Computed values

## gas-phase Ru(OH)₃ fragmentation yielding Ru(OH)₂ and OH
r2SCAN-D4//ωB97X-D3(BJ) results
remark: not checked against measurements
bond dissociation energy (BDE) at 0 K: 3.20 eV

## cassiterite (tin(IV) oxide), F atom occupying an O lattice site next to a Ga atom occupying a Sn lattice site (FO–GaSn), charge 0, atom: O with 1 Ga at 2.00 Å and 2 Sn at 2.05 to 2.06 Å, 2.0 Å from the defect
r2SCAN results
QTAIM atomic charge of O in the ground state: -1.28 e
shift in the QTAIM atomic charge of O from its value in the defect-free crystal: 0.01 e

## atomic Al overlayer on RuAl(110) with both Al and Ru exposed, 1.01 nm² of surface per periodic cell
rev-vdW-DF2 results
remark: not checked against measurements
average formation energy per adsorbed species at 1.0 per square nanometre, referred to solid aluminum: -0.88 eV
average formation energy per adsorbed species at 3.9 per square nanometre, referred to solid aluminum: -0.93 eV
average formation energy per adsorbed species at 5.9 per square nanometre, referred to solid aluminum: -0.93 eV
average formation energy per adsorbed species at 7.9 per square nanometre, referred to solid aluminum: -0.95 eV
average formation energy per adsorbed species at 8.9 per square nanometre, referred to solid aluminum: -0.88 eV
average formation energy per adsorbed species at 9.9 per square nanometre, referred to solid aluminum: -0.84 eV

## interstitial oxygen at the 48.9° (1 4̄ 0)/(1̄0 2̄ 7) asymmetric Σ51 grain boundary in bcc Mo, stability rank 23 (of 121 sites, from the most stable down) by ML interatomic potential, 0.81 solute atoms per nm² of area
LAK + Landauer transport results
remark: the same calculation in r2SCAN missed its lab check on pure metals' clean boundaries
solute-induced increase in specific grain boundary resistance: 0.030 fΩ m²
RA product: 1.10 fΩ m²
mean electron reflection probability for incidence from the (1 4̄ 0) grain: 57.2 %
mean electron reflection probability for incidence from the (1̄0 2̄ 7) grain: 55.1 %
Landauer conductance per unit cross-sectional area: 0.5122 ×10¹⁵ S/m²